Computed values

* Pb5Se4Te (Immm): DFT-LDA (remark: doubtful: the gap is so narrow that the bands may be inverted) electron effective mass m* 0.11 m_e
* CdPb₂O₂I₂ (#12): r2SCAN meta-GGA (remark: doubtful) electron effective mass m* 0.45 m_e
* Te₂As₂S (#166): MS-PBEl electron effective mass m* 0.10 m_e
* B₄TeSe₃S₄ (#1): rVV10 electron effective mass m* 1.47 m_e
* Ag₂CaSrO₄ (#2): r2SCAN meta-GGA electron effective mass m* 0.35 m_e
* Ga₃AlCs₄H₈ (#8): r2SCAN meta-GGA (remark: doubtful) electron effective mass m* 0.28 m_e
* PdSeO3 (C2/m), sheet, 2 layers: optB88-vdW electron effective mass m* 1.05 m_e
* rubidium niobate (RbNbO₃) (#160): mBJ electron effective mass m* 1.71 m_e
* Al₅NAs₄ (#8): WC electron effective mass m* 0.12 m_e
* MgSb2F8 (C2/m): SCAN+rVV10 (remark: doubtful) electron effective mass m* 1.38 m_e
* NiCsC₂N₂Br (#139): DFT (PBEsol) (remark: doubtful) electron effective mass m* 0.52 m_e
* ScYCO (#12): DFT (PBEsol) (remark: doubtful: the gap is so narrow that the bands may be inverted) electron effective mass m* 0.29 m_e
* Tl₂Se₅ (#12): GLLB-SC electron effective mass m* 0.21 m_e
* Ga₃AlIn₂N₆ (#6): DFT (PBEsol) electron effective mass m* 0.12 m_e
* ZnHgCdSe₃ (#8): r2SCAN meta-GGA electron effective mass m* 0.06 m_e
* Zn₂Hg₃Te₅ (#5): r2SCAN meta-GGA electron effective mass m* 0.03 m_e
* Hg₄Cd₃MgSe₈ (#5): DFT (PBEsol) electron effective mass m* 0.45 m_e
* aluminium niobate (AlNbO₄) (#109): DFT (PBEsol) electron effective mass m* 1.63 m_e
* NiMgO₃ (#148): r2SCAN+rVV10 electron effective mass m* 4.13 m_e
* GaIn₇Se₅S₃ (#6): HISS electron effective mass m* 0.17 m_e
* Hf4PdPtNi2Si4 (Pm): DFT (PBEsol) electron effective mass m* 0.81 m_e
* MgCaF₄ (#123): DFT (PBEsol) electron effective mass m* 0.53 m_e
* AuK₂Br₅ (#12): r2SCAN+rVV10 (remark: doubtful) electron effective mass m* 0.31 m_e
* Ca₂Sr₂SO₃ (#44): r2SCAN meta-GGA electron effective mass m* 0.51 m_e